First-principles data

Formula  Symmetry  Case  Functional  Remark  Result
Al-As bond breaking by H3PO4(aq) in AlAs modeled as an AlCl2(H2O)-AsH2 cluster  -  3 further explicit waters, etchant at 1 mol/L, a second alternative to the lowest path found, a path on which the metal first binds the new group  ωB97M-V/C-PCM//B3LYP-D4  this method missed its lab check; the metal has fewer neighbors than in many solids, so may react far more easily than its film; the metal may hold too few waters; ωB97M-V's barriers on metals are below measured ones  Gibbs energy barrier at 25 °C (largest rise from the reactants or any minimum reached first) 24.2 kJ/mol
neutral aqueous hydrolysis of SiH2(GeH3)–GeH3 (a cluster mimicking SiGe) at the Si–Ge bond  -  in neat water with 2 additional explicit waters, direct route without adduct formation  ωB97M-V/C-PCM//B3LYP-D4  this method missed its lab check  Gibbs energy of the reactant complex relative to the separated reactants (25 °C) 33.8 kJ/mol; Gibbs energy of the intermediate relative to the separated reactants (with the bond broken and a new group on the center, 25 °C) 115.7 kJ/mol; Gibbs energy of the product complex relative to the separated reactants (25 °C) -29.7 kJ/mol
Mo(110)-(2×1)-O, 0.5 ML O in threefold hollow sites  -  one impact of a neutral 50 eV Ar atom, incidence along the surface normal, impact parameter 0.72 Å with respect to O at height 1.1 Å and 0.97 Å with respect to Mo at depth 0.1 Å, surface temperature 0 K, depth counted downward from the top host atom  r2SCAN molecular dynamics  one trajectory, not a mean  kinetic energy of the slab (at 0.8 fs) 0.00 eV; kinetic energy of the slab (at 5 fs) 0.00 eV; kinetic energy of the slab (at 9.2 fs) 0.03 eV; kinetic energy of the slab (at 13.6 fs) 1.02 eV; kinetic energy of the slab (at 18.5 fs) 6.22 eV; kinetic energy of the slab (at 26 fs) 12.73 eV
rutile GeO2  P42/mnm  Cd on Ge's site, charge 0, spin 1, about D2h symmetry  r2SCAN on HSE06 geometries  -  net spin on all the Cd atoms 0.32 electrons; net spin on all the Ge atoms -0.02 electrons; net spin on all the O atoms 1.70 electrons
low quartz (SiO2)  -  Al-for-Si substitution adjacent to an O vacancy (Al_Si–V_O), μ_tot(q = 0) = 1 μB, μ_tot(q = -1) = 0 μB  r²SCAN  one charge is never the lowest (negative U); this method missed its lab check  transition level above valence band (0/-1) 2.81 eV; transition level below conduction band (0/-1) 3.80 eV
reaction of SiHCl2OCH3 with CH3OH to form SiCl2(OCH3)2 and H2 in the gas phase  -  -  ωB97X-D3(BJ)  -  reaction entropy at 298 K and 1 bar -53.1 J/(mol K); zero-point contribution to the reaction enthalpy -18.2 kJ/mol
rhombohedral perovskite lanthanum aluminum oxide  -  Bi replacing Al, μ_tot(q = +1) = 1 μB, μ_tot(q = 0) = 0 μB  r²SCAN  one charge is never the lowest (negative U); such values missed their lab check  emission width at 0 K (electron capture at charge +1) 0.43 eV; emission width at 0 K (hole capture at charge 0) 0.46 eV
gaseous aluminium tribromide (AlBr3)  -  Br atom (bonded to Al; one of 3 alike), isolated-molecule calculation  all-electron r2SCAN ΔSCF on r2SCAN+rVV10 geometries  its lab check passed, but lacked some of these elements  core-level Br 3d5/2 binding-energy shift (relative to Br bonded to H in gaseous HBr) -0.88 eV
an extra Ir atom in amorphous SiO2 of ordinary density, built by bond switching  -  charge +1, Fermi level at mid-gap, mean over cells' lowest sites  r2SCAN+rVV10 on r2SCAN geometries  not checked against measurements; the glass is a bond-switching model  solution energy (against bulk Ir) 5.56 eV; solution energy (against a free Ir atom) -2.02 eV
γ-InSe (R3m) doped with P on 3.12% of the Se sites (5.3×10²⁰ cm⁻³)  -  bulk, neutral dopants in a periodic supercell, site with 3 In neighbors below the layer midplane (along z), pristine r2SCAN+rVV10 lattice constants, 3m site symmetry, SOC neglected  r2SCAN on r2SCAN+rVV10 geometries  not checked against measurements  computed band gap of the undoped host 0.809 eV
Al(C2H5)F2(a) → AlF2(a) + C2H5(a), RuAl(110), Al/Ru termination  -  -  r2SCAN+rVV10//rev-vdW-DF2  this method puts whole depositions too far uphill; the slab's lower magnetic state isn't used  reaction energy (each species adsorbed separately) -0.24 eV
CuAu-I ordered InGaAs2  P-4m2  interstitial H next to interstitial H, In and Ga in alternate (001) planes (the real alloy is mostly random), charge 0, Cs symmetry, local vibrational mode: the 4th highest of 4, mainly a rattling of the whole H2 molecule  r²SCAN  -  harmonic wavenumber 607 cm-1; harmonic wavenumber (D in place of H at both of the defect's H) 434 cm-1
γ-InSe (R3m) with P on 6.25% of the Se sites (1.1×10²¹ cm⁻³)  -  bulk layered crystal, periodic array of neutral dopants, site beside 3 In (in its layer's lower half, along z), at the undoped r2SCAN+rVV10 lattice, site symmetry 3m, no spin-orbit coupling  TASK on r2SCAN+rVV10 geometries  the same calculation in HSE06 missed its lab check; another form is close in energy, and other methods may prefer it  computed change in the band gap on doping (between the host-like band edges) -0.160 eV
O interstitial near the amorphous HfO2/amorphous In3GaZn2O8 interface  -  0.5 Å into the amorphous In3GaZn2O8 layer from interface #2, charge-0 geometry bonded to 1 Hf + 1 O + 2 Zn, charge--2 geometry bonded to 2 Hf + 1 Zn  r²SCAN  one site in one model; includes a wider rearrangement of the stack; the defect moves or rebonds away from this site; the same calculation in HSE06 missed its lab check  effective correlation energy U (charge -1) -2.26 eV
indium gallium oxide (amorphous, 1 In per 1 Ga)  -  O atom (bonded to 2 In and 1 Ga; 3.33 Å from the defect) at an O vacancy holding two H (charge +2; as one H on metal and a hydroxyl; the missing O was bonded to 3 In and 1 Ga; nearest metals In at 2.0 Å, In at 2.2 Å, Ga at 2.4 Å, In at 2.8 Å and In at 3.8 Å)  r²SCAN  such values missed their lab check; a learned potential made the glass  quadrupole coupling C_Q of ¹⁷O 4.80 MHz; field-gradient asymmetry η 0.07
intermediate species in the vapor-phase ligand exchange of BBr3 with AlI3 producing BBr2I and AlBrI2  -  singlet state, after bond formation but before bond cleavage  ωB97X-D3(BJ)  -  entropy at 298 K and 1 bar relative to the separated reactants -165.3 J/(mol K); total Hirshfeld charge on the first reactant's atoms -0.09 e
baddeleyite-type HfO2  -  Al-for-Hf substitution adjacent to a W-for-Hf substitution (Al_Hf–W_Hf), charge 0, spin 1/2, about C1 symmetry, nucleus: O with 1 W at 1.99 Å and 2 Hf at 2.09 to 2.15 Å, 1.99 Å from the atom with the most spin  HSE  -  isotropic ¹⁷O hyperfine coupling a -0.96 MHz; axial ¹⁷O hyperfine coupling b (A∥ = a + 2b) -4.68 MHz; quadrupole coupling eQVzz/h of ¹⁷O -2.98 MHz; field-gradient asymmetry η 0.53; net spin on the atom (in its Voronoi cell) 0.032 electrons; net p spin on the atom (in its PAW sphere) 0.009 electrons
wurtzite BeO  P63mc  Zn migration by the interstitial mechanism, path: the lowest for long-range travel within one plane, charge 0  r²SCAN  a rival form or path lies close; not checked against measurements  migration barrier at a hydrostatic volume change of -1.5% 1.379 eV; migration barrier at a hydrostatic volume change of +1.5% 1.303 eV; migration barrier at +2% biaxial strain in the (001) plane 1.420 eV; migration barrier at -1% strain under uniaxial stress along [100] in the most favourable orientation 1.325 eV; migration barrier at +1% strain under uniaxial stress along [100] in the most favourable orientation 1.350 eV
molybdenum silicide MoSi2  I4/mmm  Si vacancy (V_Si)  PBEsol + transition-state theory with r2SCAN vibrations  the same calculation in r2SCAN missed its lab check on diffusion in compounds  log10 of the defect's own diffusion coefficient in cm²/s at 300 °C (in the basal plane) -7.1
MgF2(110)  -  reaction Mg(tfac)* + F* + Htfac(g) → Mg(tfac)2* + HF(g) (tfac = trifluoroacetylacetonate) at a top Mg atom (originally bonded to 5 F), 1.58 nm² cell  rev-vdW-DF2//r2SCAN+rVV10  not checked against measurements; a state may be metastable  reaction energy of the ligand's uptake 0.69 eV
indium zinc oxide (amorphous, 1 In per 3 Zn)  -  O atom (bonded to 1 In and 3 Zn; 3.30 Å from the defect) at an O vacancy (charge +2; the missing O was bonded to 1 In and 3 Zn; nearest metals Zn at 2.4 Å, In at 2.4 Å, Zn at 2.5 Å, Zn at 2.7 Å and Zn at 2.9 Å)  LAK on r2SCAN geometries  such values missed their lab check; a learned potential made the glass  quadrupole coupling C_Q of ¹⁷O -0.70 MHz
Hf2Si2O5N2 glass  -  one N2 molecule, at one cell's bottleneck, in a ring of 1 Hf, 5 Si, 4 N and 2 O atoms, centred 2.15 Å from the nearest atom of the undisturbed glass, closest contact N to O 2.32 Å  r2SCAN+rVV10  not checked against measurements; a learned potential made the glass; for the intact gas, which may also react with the glass  barrier to permeation (highest point of the easiest path through the glass, relative to the free gas) 2.50 eV; barrier to diffusion (highest point of the easiest path through the glass, relative to the lowest site) 2.24 eV; zero-point correction to the barrier to permeation 0.07 eV
a single Ni adatom on 4H-SiC(0001), with one H on each top Si atom  -  including any reaction with the surface  rev-vdW-DF2  the same calculation in r2SCAN+rVV10 missed its lab check; it reacts with the surface, and a lower structure may well be missing; the program warned about an electronic state  binding energy against the free atom (positive if bound) 3.03 eV
beta-Ga2O3  C2/m  Ge-for-Ga substitution adjacent to a Zn-for-Ga substitution (Ge_Ga–Zn_Ga), most stable configuration of each charge state  DD-r2SCAN  the pair may not be bound; the supercell may bias an open shell's anisotropy; not checked against measurements  slope of the formation energy with tensile biaxial strain in the (001) plane (charge +2, Fermi level at the valence band top) -95 meV/%; slope of the formation energy with tensile strain under uniaxial stress along [100] (charge +2, Fermi level at the valence band top) -34 meV/%
SiH3N(CH3)2 on Ni/Si-terminated NiSi(111) with 3.5 preadsorbed N(CH3)2 per nm²  -  slab area 1.16 × 10⁻¹⁴ cm² per cell  optB88-vdW//rev-vdW-DF2  the same calculation in rev-vdW-DF2 missed its lab check on clean surfaces; an adsorbed state may be short-lived; it may split as it lands; it binds differently on the clean surface  change in adsorption energy from the clean surface (positive if weaker) 0.71 eV
indium zinc oxide (amorphous, 2 In per 1 Zn)  -  In atom (neighbours O at 2.01, 2.10, 2.11 and 2.13 Å; nearest metal In at 3.19 Å; 2.47 Å from the defect) at an O vacancy (charge +2; the missing O was bonded to 4 In; nearest metals In at 2.3 Å, In at 2.4 Å, In at 2.5 Å, In at 2.8 Å and Zn at 3.4 Å)  r2SCAN ΔSCF  not checked against measurements; a learned potential made the glass; without the cell's charged background, about 0.2 eV higher per unit of positive charge  core-level In 3d binding-energy shift (relative to its element's mean in the defect-free film) 0.68 eV
H2O* → OH* + H* on Ir(211) precovered with 14.6 F/nm²  -  slab area 1.09 × 10⁻¹⁴ cm² per cell  harmonic transition-state theory on rev-vdW-DF2  this method missed its lab check on clean surfaces' barriers; the layer rearranges into a lower form than its reference; the layer rearranges into a higher form than its reference, and a lower one may exist; the layer has a lower arrangement that the search missed; the barrier may be too high, as the path starts above the reactants' lowest state  log10 of the backward rate constant in s⁻¹ (300 °C, per site at unit coverages) 6.8
F_O defect in amorphous InGaZnO4 with a low mass density of 5.24 g cm⁻³  -  threefold O site in the pristine host with Ga at 1.87 Å and In at 2.11 and 2.15 Å, E_F = E_C, ½F2 and ½O2 as references  HISS  a learned potential made the glass; not checked against measurements; one site in one model; it settled at another place or with other bonds  formation energy (charge +1) -0.22 eV
AlCl3 adsorbed on Al/Ni-terminated NiAl(110) precovered with 2.4 acac per nm²  -  1.64 nm² cell, acac: acetylacetonate  optB88-vdW//rev-vdW-DF2  the same calculation in rev-vdW-DF2 missed its lab check on clean surfaces  adsorption energy (negative if bound) -1.90 eV
GaN(0001) terminated by OH on 75 % and H2O on 25 % of the top-layer Ga atoms  -  recoil ejection of H2O from the surface, single trajectory, recoil energy 2.574 eV, whole H2O group kicked along the outward surface normal, 1 O–Ga bond to the surface, group's O atom 0.52 Å below the topmost atom, 1.05 nm² cell, 0 K  r2SCAN molecular dynamics  may be off, as the trajectory didn't conserve energy well  force pulling the H2O back (at 10.3 fs) 1.74 eV/Å; force pulling the H2O back (at 23.8 fs) 0.91 eV/Å; force pulling the H2O back (at 38.8 fs) 0.43 eV/Å; force pulling the H2O back (at 56.8 fs) 0.37 eV/Å; force pulling the H2O back (at 76.3 fs) 0.25 eV/Å
In-Ga-Zn oxide (amorphous, 2:1:2 metal atomic ratio)  -  O atom (bonded to 1 In and 2 Zn; 3.45 Å from the defect) at interstitial H (charge +1; as a hydroxyl; nearest metals Zn at 2.5 Å, In at 2.6 Å, In at 2.7 Å, Zn at 2.9 Å and In at 3.1 Å)  HSE06 on r2SCAN geometries  such values missed their lab check; a learned potential made the glass  quadrupole coupling C_Q of ¹⁷O 4.90 MHz
gallium zinc oxide (amorphous, 1 Ga per 1 Zn)  -  O atom (bonded to 1 Ga and 3 Zn; 3.29 Å from the defect) at interstitial H (charge +1; as a hydroxyl; nearest metals Ga at 2.4 Å, Ga at 2.5 Å, Zn at 2.8 Å, Zn at 2.8 Å and Ga at 3.0 Å)  r²SCAN  such values missed their lab check; a learned potential made the glass  quadrupole coupling C_Q of ¹⁷O -1.29 MHz; field-gradient asymmetry η 0.54